According to r2SCAN, LiThSi (P-62m) has a theoretical energy gap of 0.00 eV.

Measurements on Pb0.5Sr0.5TiO3 (alloy) find an optical gap of 3.55 eV (film). According to HSE06, SrPbTi2O6 (Pmc2_1) has a theoretical energy gap of 3.58 eV.

According to HSE06, Ag2ScInF12 (P-1) has a theoretical energy gap of 2.61 eV.

At the rev-vdW-DF2 level, In(NO2)Cl2 (Cmcm) shows a theoretical energy gap of 2.76 eV.